Calculated properties

When vacancy-mediated Rh diffusion in tantalum disilicide [P6_222, #180] (on Si's site, paired with a vacancy of Si) is calculated with PBEsol on r2SCAN geometries (remark: not checked against measurements), the solute–vacancy binding energy (positive = attractive) is 0.24 eV.

We ran PBEsol on r2SCAN geometries on vacancy-mediated Be diffusion in Ni2Al3 [P-3m1, #164] (on Al's site, paired with a vacancy of Al) (remark: not checked against measurements) and found that its solute–vacancy binding energy (positive = attractive) is 0.03 eV.